DFT results

* 4H-SiC in P63mc, started as P63mc: MEAM (force field) structural energy difference relative to the P3m1 form 2.19 meV atom⁻¹